Simulation summary

PBE0@PBE run on Tl₂CdSnTe₄ (I-42m, no. 121) finished: theoretical band gap E_g = 1.54 eV